First-principles data

[r2SCAN+rVV10] aminated monoclinic HfO2(001), with 3.8 bridging NH2 and 3.8 bridging OH per nm², Cl atom (bonded to N of the surface) of reacted Cl2 (split into Cl (on Hf) and Cl (on N)), coverage 0.95 per nm² (remark: the surface is metastable, as it has a lower form; other products may be lower): bond length Cl-N (to the surface) = 1.74 Å, height above the adsorbate-free surface's top heavy atom = 1.6 Å